Simulation summary

* Y$_{5}$ScN$_{6}$ (C2/m), neutral nitrogen-site vacancy, Wyckoff 8j, x = 0.24, y = 0.34, z = 0.75, nitrogen-rich growth: r2SCAN defect formation energy without geometry optimisation 3.89 eV
* DyPS4 (I41/acd, tetragonal), Ca dopant on a Dy site, on the 8a site, fractional coordinates 0, 0.25, 0.38: r2SCAN with HSE06 band edges (remark: further charges may be stable; 4f levels left out) transition level ε(0/-) measured from the VBM 0.61 eV, transition level ε(0/-) measured down from the CBM 2.60 eV